[MACE-MPA-0 (machine-learned potential)] Pb₂Cs₂O₃ (space group R3̄m): lowest optical phonon at the zone centre (negative if imaginary) = -48.66 cm⁻¹
[r2SCAN] AlBaAs₂O₈ (space group P3̄m1): lowest optical phonon at the zone centre (negative if imaginary) = -74.79 cm⁻¹